Relaxed structures from a DFT study of interstitial H near the interface of SiO2 on the polar faces of 4H-SiC (model 3)

They can include metastable forms and reference structures, such as a clean host or a free molecule. Learned potentials proposed many of the starting structures, and made any amorphous part.

A periodic cell (C91H9O62Si119, net moment 1 μB), relaxed in r2SCAN:
281
Lattice="11.0972 0 0 -0.4268 11.089 0 -0.2774 0.1456 26.3739" pbc="T T T"
C 4.118 4.507 0.598
C 3.265 7.495 0.578
C 0.031 0.062 0.736
C 8.025 0.798 0.66
C 5.022 1.536 0.687
C 1.952 2.194 0.74
C 10.122 3.022 0.716
C 7.128 3.774 0.668
C 1.148 5.231 0.733
C 6.306 6.718 0.747
C 5.502 9.655 0.664
C 9.291 5.977 0.781
C 0.326 8.182 0.779
C 8.503 8.993 0.808
C 2.408 10.419 0.829
Si 3.709 2.762 1.225
Si 9.765 1.274 1.264
Si 6.73 2.037 1.3
Si 0.719 3.508 1.325
Si 8.843 4.252 1.312
Si 5.844 4.992 1.297
Si 2.858 5.749 1.257
Si 8.023 7.214 1.332
Si 5.006 7.95 1.29
Si 4.182 10.894 1.271
Si -0.111 6.466 1.358
Si 2.021 8.668 1.364
Si 10.222 9.456 1.396
Si 7.167 10.194 1.359
Si 1.618 0.554 1.608
C 9.723 1.285 3.188
C 6.72 2.031 3.188
C 3.716 2.77 3.154
C 0.74 3.507 3.218
C 8.848 4.245 3.205
C 5.853 4.989 3.185
C 2.878 5.739 3.168
C -0.104 6.467 3.241
C 8.01 7.225 3.217
C 5.003 7.949 3.186
C 2.033 8.674 3.25
C 7.158 10.172 3.229
C 4.162 10.897 3.186
C 10.17 9.434 3.272
C 1.608 0.552 3.398
Si 6.294 0.308 3.838
Si 8.432 2.518 3.828
Si 5.43 3.264 3.811
Si 2.451 4.009 3.82
Si 7.57 5.483 3.829
Si 4.577 6.223 3.824
Si 6.717 8.44 3.838
Si 3.338 1.057 3.875
Si 0.304 1.802 3.896
Si 10.558 4.744 3.852
Si 1.604 6.951 3.863
Si 9.719 7.704 3.87
Si 3.737 9.177 3.851
Si 0.762 9.894 3.934
Si 8.873 10.662 3.862
C 6.294 0.304 5.73
C 8.43 2.52 5.726
C 5.436 3.264 5.712
C 2.455 4.007 5.725
C 10.565 4.746 5.747
C 7.571 5.482 5.726
C 4.58 6.223 5.721
C 6.716 8.435 5.732
C 3.735 9.18 5.746
C 3.324 1.054 5.762
C 0.315 1.796 5.776
C 1.605 6.957 5.756
C 9.714 7.701 5.76
C 0.757 9.909 5.805
C 8.864 10.656 5.753
Si 6.717 2.032 6.346
Si 5.86 4.991 6.346
Si 1.606 0.561 6.395
Si 9.707 1.294 6.377
Si 3.736 2.783 6.366
Si 0.75 3.521 6.382
Si 8.857 4.25 6.354
Si 2.882 5.727 6.372
Si -0.102 6.47 6.384
Si 8.001 7.206 6.364
Si 5.01 7.942 6.365
Si 2.036 8.676 6.401
Si 10.139 9.423 6.399
Si 7.149 10.158 6.359
Si 4.167 10.902 6.374
C 6.715 2.029 8.228
C 3.728 2.782 8.25
C 8.864 4.254 8.235
C 5.857 4.991 8.232
C 8.007 7.208 8.247
C 7.149 10.151 8.242
C 1.601 0.561 8.288
C 9.711 1.291 8.253
C 0.753 3.52 8.273
C 2.878 5.728 8.265
C -0.097 6.478 8.275
C 5.005 7.938 8.254
C 2.031 8.679 8.29
C 10.143 9.427 8.286
C 4.157 10.898 8.255
Si 7.15 3.764 8.845
Si 10.983 0.066 8.918
Si 8.003 0.791 8.856
Si 4.998 1.544 8.868
Si 2.034 2.29 8.915
Si 10.136 3.015 8.883
Si 4.152 4.498 8.898
Si 1.175 5.244 8.915
Si 9.291 5.982 8.886
Si 6.302 6.714 8.873
Si 3.303 7.442 8.916
Si 0.322 8.2 8.933
Si 8.437 8.928 8.9
Si 5.44 9.663 8.876
Si 2.453 10.408 8.905
C 7.997 0.781 10.725
C 4.985 1.54 10.749
C 7.153 3.765 10.708
C 6.309 6.716 10.75
C 10.978 0.073 10.829
C 2.036 2.294 10.826
C 10.133 3.007 10.767
C 4.146 4.5 10.797
C 1.169 5.245 10.817
C 9.306 5.986 10.77
C 3.294 7.436 10.828
C 8.448 8.925 10.795
C 5.437 9.655 10.761
C 2.449 10.409 10.803
C 0.327 8.212 10.856
Si 6.715 2.031 11.281
Si 1.599 0.565 11.418
Si 9.659 1.303 11.428
Si 0.726 3.52 11.419
Si 8.857 4.258 11.361
Si 5.881 4.991 11.359
Si 8.018 7.183 11.429
Si 5.022 7.921 11.39
Si 7.152 10.15 11.372
Si 4.168 10.896 11.38
Si 3.754 2.787 11.469
Si 2.865 5.706 11.482
Si -0.103 6.479 11.462
Si 2.045 8.694 11.464
Si 10.131 9.443 11.479
C 6.706 2 13.079
C 8.881 4.262 13.188
C 5.859 4.986 13.178
C 7.135 10.129 13.244
C 1.605 0.587 13.327
C 9.614 1.302 13.349
C 0.703 3.519 13.306
C 8.027 7.172 13.294
C 5.022 7.891 13.263
C 4.182 10.886 13.268
C 3.774 2.784 13.438
C -0.079 6.493 13.384
C 2.078 8.718 13.422
C 2.851 5.69 13.455
C 10.145 9.467 13.464
Si 6.322 0.344 13.758
Si 0.227 1.798 13.842
Si 6.749 8.366 13.815
Si 3.366 1.036 13.887
Si 8.253 2.65 13.905
Si 5.655 3.286 13.935
Si 10.494 4.762 13.893
Si 4.635 6.144 13.872
Si 0.788 9.977 13.913
Si 2.383 3.92 14.039
Si 1.621 6.993 14.034
Si 9.676 7.682 13.985
Si 3.864 9.166 13.958
Si 8.764 10.678 13.983
Si 7.532 5.289 14.061
C 7.118 3.579 15.161
O 6.41 0.502 15.384
O 6.695 8.291 15.447
O 3.422 0.862 15.527
O 0.168 1.788 15.471
O 10.273 4.824 15.537
O 4.796 5.972 15.493
H 9.664 7.662 15.473
O 4.196 9.144 15.607
O 8.456 10.686 15.626
O 2.051 3.65 15.69
O 1.687 7.274 15.702
O 1.089 10.184 15.795
H 7.144 3.641 16.241
H 1.159 9.293 16.192
Si 7.098 11.099 16.442
Si 1.016 2.665 16.523
Si 5.55 8.755 16.484
Si 2.51 0.274 16.679
Si 10.512 4.869 17.122
Si 4.714 6.067 17.083
Si 1.847 6.747 17.239
O 6.296 9.952 17.29
O 1.749 1.5 17.389
O 7.895 1.192 17.463
O -0.022 3.398 17.52
O 3.176 5.913 17.519
O 5.224 7.549 17.515
O 0.615 5.823 17.557
O 5.496 4.87 17.812
O 2.774 10.553 17.855
O 9.329 5.492 18.039
O 1.77 7.92 18.357
Si 7.594 1.659 18.956
O 7.035 3.175 19.011
Si 5.727 4.102 19.21
O 10.506 7.655 19.438
Si 9.633 6.265 19.459
Si 2.599 10.534 19.482
O 4.47 3.17 19.641
O 6.52 0.68 19.698
Si 0.905 8.234 19.714
O 8.992 1.598 19.776
O 1.154 9.848 19.834
O 8.187 6.668 20.031
O 3.829 9.596 19.954
O 3.076 0.94 20.097
O 5.985 5.212 20.355
O 10.444 5.178 20.365
O 5.897 7.87 20.515
Si 3.862 2.19 20.789
Si 6.778 6.546 20.801
O 1.399 7.632 21.141
Si 4.798 8.922 21.066
Si 6.287 0.601 21.313
Si 9.057 1.69 21.383
O 5.039 1.548 21.698
O 2.927 3.049 21.774
O 9.41 3.192 21.817
Si 10.359 4.492 21.827
O 5.59 10.159 21.767
O 10.135 0.663 21.998
O 7.614 1.232 21.987
O 2.781 5.692 22.093
O 3.842 8.104 22.067
Si 2.48 7.272 22.3
O 7.104 6.385 22.382
O 0.69 4.125 22.459
Si 2.291 4.25 22.642
O 9.646 5.568 22.776
O 8.733 9.646 23.248
Si 8.26 6.002 23.437
Si 9.498 11.065 23.441
O 2.009 7.608 23.849
O -0.129 11.023 24.107
O 2.704 4.194 24.22
O 8.669 7.289 24.304
Si 8.053 8.75 24.415
O 9.027 0.846 24.455
O 7.781 4.911 24.498
O 6.446 8.623 24.51
O 5.282 4.155 24.598
O 7.129 2.437 24.654
O 4.068 6.418 24.747
O 3.955 9.123 24.675
O 5.96 11.109 24.653
Si 3.16 7.745 25.046
Si 3.918 4.836 25.11
Si 7.589 1.001 25.183
Si 6.756 3.886 25.192
Si 5.381 9.682 25.184
Si 0.818 0.399 25.556
O 1.359 1.973 25.692
O 8.533 9.451 25.781
O 1.741 10.553 25.777
H 4.752 1.664 25.961
H 9.878 3.192 25.992
H 0.817 5.371 26.008
H 6.047 6.861 26.026
H 9.051 6.136 26.067
H 0.048 8.339 26.055

A periodic cell (C91H9O62Si119, charge -1), relaxed in r2SCAN:
281
Lattice="11.0972 0 0 -0.4268 11.089 0 -0.2774 0.1456 26.3739" pbc="T T T"
C 4.113 4.5 0.6
C 3.262 7.488 0.579
C 0.027 0.053 0.739
C 8.023 0.791 0.662
C 5.018 1.527 0.687
C 1.948 2.185 0.742
C 10.118 3.013 0.718
C 7.124 3.766 0.668
C 1.143 5.222 0.733
C 6.302 6.71 0.749
C 5.501 9.648 0.666
C 9.286 5.968 0.782
C 0.322 8.174 0.781
C 8.5 8.985 0.809
C 2.405 10.411 0.832
Si 3.705 2.753 1.227
Si 9.762 1.265 1.269
Si 6.726 2.028 1.302
Si 0.715 3.499 1.327
Si 8.838 4.243 1.314
Si 5.839 4.984 1.3
Si 2.853 5.742 1.258
Si 8.018 7.205 1.335
Si 5.002 7.943 1.293
Si 4.178 10.886 1.274
Si -0.116 6.457 1.36
Si 2.017 8.659 1.367
Si 10.218 9.447 1.4
Si 7.164 10.186 1.362
Si 1.614 0.545 1.613
C 9.717 1.275 3.19
C 6.714 2.02 3.188
C 3.709 2.76 3.154
C 0.734 3.497 3.218
C 8.842 4.235 3.205
C 5.846 4.979 3.185
C 2.871 5.73 3.167
C -0.11 6.458 3.241
C 8.004 7.216 3.218
C 4.996 7.94 3.186
C 7.153 10.163 3.23
C 4.156 10.887 3.187
C 2.026 8.665 3.251
C 10.164 9.425 3.273
C 1.601 0.542 3.4
Si 6.287 0.297 3.843
Si 8.426 2.508 3.832
Si 5.423 3.254 3.814
Si 2.445 3.999 3.822
Si 7.564 5.473 3.831
Si 4.57 6.214 3.825
Si 6.711 8.431 3.842
Si 3.33 1.046 3.88
Si 0.298 1.792 3.902
Si 10.552 4.734 3.856
Si 1.597 6.943 3.867
Si 9.713 7.695 3.874
Si 3.729 9.167 3.855
Si 0.754 9.885 3.941
Si 8.867 10.651 3.869
C 6.285 0.291 5.731
C 8.422 2.508 5.727
C 5.427 3.251 5.71
C 2.447 3.996 5.723
C 10.558 4.736 5.747
C 7.564 5.471 5.723
C 4.572 6.213 5.718
C 6.707 8.425 5.731
C 3.724 9.17 5.746
C 3.314 1.041 5.762
C 0.305 1.784 5.778
C 1.597 6.948 5.755
C 9.706 7.692 5.761
C 0.746 9.898 5.809
C 8.854 10.644 5.757
Si 6.709 2.018 6.349
Si 5.851 4.979 6.345
Si 1.595 0.549 6.406
Si 9.698 1.281 6.385
Si 3.725 2.769 6.369
Si 0.743 3.509 6.388
Si 8.849 4.239 6.357
Si 2.872 5.717 6.373
Si -0.11 6.461 6.389
Si 7.993 7.195 6.365
Si 4.999 7.933 6.367
Si 2.025 8.666 6.411
Si 10.129 9.412 6.415
Si 7.141 10.146 6.369
Si 4.156 10.89 6.382
C 6.705 2.013 8.226
C 3.715 2.764 8.246
C 8.856 4.243 8.233
C 5.846 4.978 8.224
C 7.997 7.195 8.241
C 4.994 7.928 8.248
C 7.138 10.137 8.249
C 1.587 0.549 8.291
C 9.7 1.275 8.255
C 0.746 3.506 8.272
C 2.865 5.717 8.257
C -0.106 6.47 8.273
C 2.018 8.671 8.293
C 10.128 9.415 8.299
C 4.144 10.886 8.258
Si 7.139 3.747 8.836
Si 10.974 0.054 8.941
Si 7.993 0.776 8.868
Si 4.987 1.53 8.874
Si 2.021 2.271 8.932
Si 10.13 2.997 8.881
Si 4.135 4.482 8.886
Si 1.162 5.233 8.919
Si 9.284 5.975 8.884
Si 6.29 6.705 8.865
Si 3.29 7.432 8.921
Si 8.422 8.909 8.918
Si 5.425 9.651 8.885
Si 2.437 10.399 8.925
Si 0.312 8.191 8.955
C 7.986 0.764 10.738
C 7.142 3.749 10.694
C 6.296 6.705 10.735
C 10.963 0.063 10.841
C 4.976 1.529 10.75
C 2.021 2.271 10.837
C 10.128 2.987 10.754
C 4.125 4.481 10.77
C 1.154 5.234 10.812
C 9.301 5.979 10.763
C 3.28 7.426 10.816
C 8.425 8.897 10.814
C 5.418 9.643 10.764
C 2.432 10.405 10.81
C 0.316 8.208 10.868
Si 6.702 2.015 11.288
Si 8.861 4.243 11.312
Si 5.85 4.979 11.306
Si 9.653 1.288 11.445
Si 0.72 3.505 11.425
Si 8.002 7.154 11.435
Si 5.001 7.908 11.392
Si 7.129 10.128 11.389
Si 4.146 10.887 11.396
Si 1.579 0.536 11.499
Si 3.738 2.772 11.469
Si 2.852 5.699 11.474
Si -0.102 6.478 11.482
Si 2.038 8.697 11.502
Si 10.113 9.439 11.518
C 6.697 1.996 13.095
C 8.884 4.254 13.128
C 5.833 4.983 13.119
C 0.687 3.508 13.301
C 8.012 7.104 13.344
C 5.015 7.872 13.264
C 7.1 10.108 13.26
C 4.167 10.888 13.272
C 1.57 0.531 13.382
C 9.597 1.305 13.377
C 3.768 2.777 13.43
C 2.842 5.679 13.406
C -0.078 6.488 13.406
C 2.11 8.716 13.392
C 10.07 9.472 13.414
Si 6.294 0.332 13.772
Si 6.727 8.337 13.836
Si 3.318 1.015 13.921
Si 0.243 1.767 13.883
Si 8.265 2.656 13.863
Si 5.621 3.298 13.885
Si 10.493 4.758 13.885
Si 7.516 5.273 13.869
Si 4.6 6.13 13.861
Si 3.84 9.161 13.946
Si 2.377 3.932 14.014
Si 9.709 7.713 14.037
Si 8.747 10.653 13.975
Si 1.646 7.038 14.063
Si 0.729 9.781 14.246
H 0.342 8.454 15.03
C 7.141 3.732 15.104
O 6.435 0.549 15.391
O 3.491 0.935 15.55
O 0.109 1.917 15.504
O 10.155 4.797 15.516
O 4.806 5.89 15.48
H 9.513 7.635 15.502
O 6.68 8.219 15.465
O 4.223 9.171 15.582
O 8.442 10.654 15.622
O 2.066 3.707 15.659
O 2.099 7.12 15.666
O 1.063 10.386 15.818
H 7.15 3.73 16.189
Si 7.097 11.075 16.44
Si 1.058 2.72 16.531
Si 5.523 8.728 16.477
Si 2.479 0.282 16.627
Si 10.524 4.941 17.075
Si 4.69 6.005 17.076
Si 1.945 6.746 17.22
O 6.289 9.923 17.275
O 1.802 1.572 17.379
O 0.541 6.038 17.35
O 7.902 1.169 17.463
O 0.09 3.539 17.543
O 5.157 7.514 17.488
O 3.184 5.782 17.603
O 5.556 4.851 17.792
O 2.836 10.643 17.838
O 9.35 5.512 18.048
O 1.91 7.847 18.417
Si 7.616 1.642 18.952
O 7.074 3.162 19.02
Si 5.769 4.101 19.201
Si 9.671 6.304 19.447
O 10.565 7.673 19.415
Si 2.636 10.567 19.432
O 6.54 0.673 19.704
O 4.512 3.184 19.656
Si 0.973 8.24 19.687
O 9.017 1.568 19.768
O 1.206 9.852 19.798
O 3.867 9.63 19.946
O 8.231 6.722 20.036
O 3.098 0.951 20.124
O 6.043 5.228 20.328
O 10.468 5.217 20.372
O 5.917 7.886 20.509
Si 3.89 2.197 20.79
Si 6.813 6.571 20.782
Si 4.814 8.941 21.053
O 1.407 7.659 21.154
Si 6.307 0.605 21.318
Si 9.082 1.685 21.37
O 5.07 1.562 21.707
O 2.962 3.065 21.781
O 9.442 3.191 21.783
Si 10.379 4.501 21.813
O 5.613 10.164 21.78
O 10.153 0.663 22.006
O 7.64 1.237 21.987
O 2.803 5.708 22.093
O 3.862 8.119 22.062
Si 2.497 7.29 22.29
O 0.71 4.135 22.445
O 7.125 6.396 22.368
Si 2.309 4.265 22.632
O 9.653 5.541 22.795
O 8.73 9.645 23.249
Si 8.265 5.999 23.431
Si 9.501 11.061 23.441
O 2.025 7.608 23.848
O -0.13 11.007 24.114
O 2.699 4.205 24.219
O 8.678 7.285 24.301
Si 8.057 8.743 24.415
O 9.033 0.84 24.462
O 7.76 4.921 24.497
O 6.45 8.616 24.517
O 5.273 4.134 24.603
O 7.141 2.435 24.656
O 3.96 9.12 24.681
O 5.965 11.105 24.657
O 4.082 6.414 24.756
Si 3.167 7.739 25.046
Si 3.915 4.832 25.112
Si 7.593 0.997 25.185
Si 6.752 3.881 25.193
Si 5.386 9.678 25.187
Si 0.815 0.389 25.561
O 1.354 1.964 25.693
O 8.536 9.443 25.783
O 1.74 10.546 25.78
H 4.748 1.655 25.962
H 9.874 3.181 25.993
H 0.812 5.362 26.008
H 6.043 6.853 26.028
H 9.046 6.127 26.067
H 0.043 8.331 26.057

A periodic cell (C91H9O62Si119, charge -1), relaxed in r2SCAN:
281
Lattice="11.0972 0 0 -0.4268 11.089 0 -0.2774 0.1456 26.3739" pbc="T T T"
C 4.12 4.496 0.605
C 3.27 7.483 0.583
C 0.034 0.052 0.739
C 8.028 0.788 0.664
C 5.025 1.525 0.691
C 1.955 2.183 0.744
C 10.126 3.012 0.72
C 7.13 3.763 0.671
C 1.151 5.221 0.736
C 5.504 9.645 0.668
C 9.294 5.967 0.782
C 6.309 6.708 0.752
C 0.33 8.173 0.782
C 8.506 8.982 0.812
C 2.411 10.409 0.832
Si 3.712 2.751 1.232
Si 9.768 1.263 1.268
Si 6.733 2.027 1.305
Si 0.723 3.498 1.329
Si 8.845 4.242 1.314
Si 5.847 4.981 1.302
Si 2.862 5.739 1.263
Si 8.026 7.203 1.337
Si 5.009 7.94 1.295
Si 4.185 10.884 1.277
Si -0.108 6.456 1.361
Si 2.026 8.657 1.368
Si 10.226 9.445 1.4
Si 7.17 10.183 1.362
Si 1.621 0.543 1.613
C 9.727 1.276 3.191
C 6.724 2.021 3.191
C 3.72 2.76 3.158
C 0.745 3.498 3.22
C 8.853 4.236 3.207
C 5.857 4.98 3.188
C 2.882 5.73 3.172
C -0.099 6.459 3.243
C 8.014 7.216 3.221
C 5.007 7.94 3.19
C 7.163 10.162 3.232
C 4.167 10.887 3.19
C 2.037 8.665 3.253
C 10.175 9.425 3.275
C 1.612 0.543 3.401
Si 6.299 0.297 3.845
Si 8.437 2.509 3.833
Si 5.435 3.255 3.817
Si 2.456 4 3.826
Si 7.575 5.474 3.834
Si 4.582 6.215 3.829
Si 6.722 8.431 3.845
Si 3.342 1.047 3.882
Si 0.309 1.793 3.902
Si 10.563 4.735 3.857
Si 1.608 6.943 3.869
Si 9.724 7.695 3.875
Si 3.741 9.168 3.857
Si 0.765 9.886 3.942
Si 8.877 10.652 3.869
C 6.301 0.294 5.735
C 8.436 2.512 5.728
C 5.442 3.256 5.714
C 2.462 4 5.727
C 10.572 4.739 5.748
C 7.578 5.475 5.727
C 4.586 6.217 5.723
C 6.721 8.427 5.736
C 3.739 9.173 5.75
C 3.329 1.045 5.765
C 0.32 1.787 5.779
C 1.611 6.95 5.757
C 9.719 7.694 5.762
C 0.76 9.901 5.811
C 8.869 10.647 5.758
Si 1.611 0.553 6.408
Si 9.712 1.285 6.384
Si 6.723 2.022 6.352
Si 3.741 2.773 6.372
Si 0.758 3.513 6.388
Si 8.864 4.243 6.359
Si 5.866 4.984 6.351
Si 2.888 5.721 6.378
Si -0.095 6.464 6.391
Si 8.008 7.2 6.369
Si 5.014 7.936 6.373
Si 2.041 8.669 6.411
Si 10.143 9.414 6.413
Si 7.156 10.149 6.372
Si 4.172 10.894 6.385
C 6.722 2.019 8.23
C 3.735 2.773 8.248
C 8.873 4.248 8.235
C 5.864 4.986 8.232
C 8.015 7.202 8.248
C 1.606 0.554 8.294
C 9.716 1.281 8.253
C 0.764 3.513 8.272
C 2.885 5.725 8.263
C -0.089 6.475 8.276
C 5.011 7.935 8.255
C 2.036 8.675 8.293
C 10.145 9.418 8.297
C 7.157 10.141 8.254
C 4.164 10.893 8.259
Si 7.157 3.754 8.841
Si 10.988 0.057 8.933
Si 8.009 0.783 8.869
Si 5.004 1.537 8.881
Si 2.044 2.282 8.931
Si 10.149 3.002 8.882
Si 4.154 4.489 8.896
Si 1.182 5.239 8.92
Si 9.301 5.979 8.886
Si 6.308 6.713 8.872
Si 3.308 7.441 8.927
Si 8.443 8.916 8.925
Si 5.444 9.66 8.893
Si 2.461 10.402 8.922
Si 0.331 8.196 8.951
C 8.004 0.773 10.735
C 7.163 3.758 10.7
C 6.318 6.719 10.745
C 10.977 0.063 10.83
C 4.995 1.539 10.757
C 2.05 2.286 10.833
C 10.152 2.993 10.755
C 4.147 4.493 10.782
C 1.178 5.242 10.812
C 9.32 5.984 10.767
C 3.3 7.439 10.828
C 8.453 8.907 10.832
C 5.44 9.657 10.77
C 2.458 10.406 10.805
C 0.337 8.211 10.867
Si 6.722 2.023 11.293
Si 8.884 4.246 11.319
Si 5.874 4.99 11.316
Si 1.603 0.548 11.444
Si 9.671 1.293 11.44
Si 0.746 3.513 11.427
Si 8.025 7.16 11.44
Si 5.023 7.927 11.399
Si 7.151 10.142 11.396
Si 4.164 10.902 11.422
Si 3.768 2.781 11.495
Si 2.875 5.71 11.482
Si -0.082 6.478 11.475
Si 2.053 8.704 11.503
Si 10.148 9.44 11.52
C 6.72 2.008 13.097
C 8.912 4.258 13.137
C 5.863 5.005 13.13
C 1.575 0.553 13.291
C 0.72 3.523 13.294
C 5.029 7.896 13.268
C 7.136 10.12 13.267
C 4.167 10.918 13.286
C 9.618 1.305 13.357
C 2.867 5.699 13.417
C -0.058 6.49 13.392
C 8.031 7.115 13.36
C 2.082 8.732 13.435
C 3.818 2.818 13.456
C 10.146 9.458 13.476
Si 6.298 0.345 13.775
Si 6.743 8.359 13.842
Si 0.261 1.799 13.886
Si 8.291 2.654 13.866
Si 5.651 3.313 13.886
Si 10.522 4.757 13.902
Si 7.543 5.271 13.887
Si 4.626 6.154 13.864
Si 3.259 1.106 14.047
Si 1.661 7.007 14.04
Si 9.716 7.686 14.018
Si 3.857 9.197 13.972
Si 8.778 10.67 13.998
Si 2.392 3.938 14.07
Si 0.799 9.999 14.064
H 2.135 2.022 14.938
C 7.167 3.736 15.111
O 6.47 0.569 15.39
O -0.045 1.983 15.481
O 10.186 4.841 15.525
O 4.819 5.938 15.484
H 9.697 7.658 15.501
O 6.727 8.238 15.469
O 3.628 0.557 15.579
O 4.24 9.089 15.606
O 8.468 10.669 15.639
O 1.985 3.998 15.714
O 1.793 7.223 15.679
O 0.977 10.283 15.713
H 7.175 3.729 16.197
Si 1.115 2.705 16.388
Si 7.117 11.095 16.449
Si 5.567 8.722 16.492
Si 2.435 0.155 16.585
Si 10.552 4.854 17.101
Si 4.688 6.043 17.08
O 1.822 1.518 17.24
Si 1.846 6.78 17.233
O 6.308 9.938 17.275
O 7.911 1.184 17.479
O 0.14 3.454 17.497
O 3.164 5.917 17.546
O 0.526 5.963 17.5
O 5.251 7.509 17.519
O 5.465 4.832 17.802
O 2.629 10.494 17.866
O 9.332 5.398 18.049
O 1.802 7.872 18.439
Si 7.588 1.651 18.964
O 6.998 3.153 19.023
Si 5.685 4.077 19.208
Si 9.623 6.21 19.443
O 10.482 7.607 19.464
Si 2.53 10.502 19.468
O 4.433 3.145 19.647
O 6.531 0.649 19.699
Si 0.882 8.189 19.741
O 8.979 1.618 19.798
O 1.118 9.798 19.92
O 8.162 6.614 20
O 3.804 9.602 19.95
O 3.025 0.91 20.107
O 10.422 5.135 20.382
O 5.943 5.194 20.351
O 5.875 7.851 20.508
Si 3.826 2.149 20.781
Si 6.758 6.523 20.777
Si 4.766 8.907 21.045
O 1.348 7.57 21.183
Si 6.272 0.57 21.307
Si 9.035 1.682 21.402
O 5.019 1.513 21.681
O 2.916 3.013 21.797
Si 10.349 4.469 21.845
O 5.576 10.128 21.765
O 9.39 3.173 21.874
O 10.123 0.654 22.003
O 7.595 1.203 22
O 2.791 5.662 22.115
O 3.816 8.087 22.056
Si 2.464 7.241 22.304
O 7.102 6.369 22.361
O 0.683 4.107 22.478
Si 2.285 4.223 22.65
O 9.646 5.552 22.798
O 8.736 9.633 23.252
Si 8.248 5.992 23.425
Si 9.499 11.053 23.441
O 2.012 7.577 23.866
O -0.128 11.014 24.111
O 2.695 4.175 24.235
O 8.656 7.276 24.3
Si 8.052 8.739 24.416
O 9.03 0.825 24.466
O 7.754 4.916 24.498
O 6.446 8.619 24.517
O 5.27 4.117 24.608
O 7.147 2.43 24.658
O 3.956 9.106 24.681
O 5.955 11.104 24.662
O 4.081 6.398 24.758
Si 3.168 7.723 25.049
Si 3.914 4.816 25.115
Si 7.591 0.99 25.186
Si 6.753 3.874 25.195
Si 5.379 9.674 25.187
Si 0.82 0.389 25.559
O 1.36 1.963 25.696
O 8.54 9.434 25.785
O 1.745 10.546 25.78
H 4.754 1.654 25.966
H 9.882 3.181 25.995
H 0.821 5.361 26.011
H 6.051 6.85 26.031
H 9.052 6.128 26.067
H 0.052 8.33 26.058
